Computed values

Pt4In3Al [I4/mmm, #139] | PET-OMAD-S (machine-learned potential) | heat of formation -0.49 eV atom⁻¹
Hf2GeSi2 [P4/mbm, #127] | DFT-r2SCAN | heat of formation -0.35 eV atom⁻¹
Zr2IrSi2 [Immm, #71] | PET-OMat-S (machine-learned potential) | heat of formation -1.03 eV atom⁻¹
Sr2PtLi [R3m, #160] | r²SCAN+SOC (remark: doubtful: it includes the strain energy of another functional's geometry) | heat of formation -0.50 eV atom⁻¹
CsAuHgO2 [Cmme, #67] | DFT-PBEsol | heat of formation -0.61 eV atom⁻¹
Eu2Zn2SiGe [P-6m2] | DFT-r2SCAN | heat of formation -0.64 eV atom⁻¹
HfMnIrRh [F-43m, #216] | LAK (remark: doubtful: it includes the strain energy of another functional's geometry) | heat of formation -0.92 eV atom⁻¹
Ir2Co5Ni3 [P3m1, #156] | DFT-PBEsol | heat of formation 0.07 eV atom⁻¹